First-principles data

Mg3Ti5BiO15 (space group P1) (dopant pair: middle) was studied in PET-OMat-S (machine-learned potential) (remark: doubtful: the cell, or its vacuum, may be too small for this result), where its defect–defect interaction energy (negative if attractive) equals -0.061 eV.
Within HISS, GaAl3B4CN7 (space group P1) (near configuration) (remark: doubtful: it includes the strain energy of another functional's geometry) is found to have a defect–defect interaction energy (negative if attractive) of -4.538 eV.
Within r²SCAN, Y4IrSi7 (space group P-6m2) (dopant pair: middle) (remark: doubtful: the cell, or its vacuum, may be too small for this result) is found to have a defect–defect interaction energy (negative if attractive) of 0.899 eV.
Within CHGNet 0.3.0 (machine-learned potential), Zr8Zn7Cu (space group Fd-3m) (far pair) is found to have a defect–defect interaction energy (negative if attractive) of 0.022 eV.
Within MACE-MPA-0 (machine-learned potential), PdB11Si4 (space group P1) (dopant pair: middle) (remark: doubtful: it relaxed to a cell whose proportions differ from the given one's by over 8%) is found to have a defect–defect interaction energy (negative if attractive) of -1.103 eV.
Within r²SCAN, Zn8BS9 (space group R3m) (far configuration) (remark: doubtful) is found to have a defect–defect interaction energy (negative if attractive) of -0.253 eV.
As14Au2Te19 (space group P1) (far pair) was studied in PET-OMat-S (machine-learned potential) (remark: doubtful: it includes the strain energy of another functional's geometry), where its defect–defect interaction energy (negative if attractive) equals -0.481 eV.
Within HSE06, AuSi7C8 (space group Cm) (near configuration) (remark: doubtful: it includes the strain energy of another functional's geometry) is found to have a defect–defect interaction energy (negative if attractive) of -0.812 eV.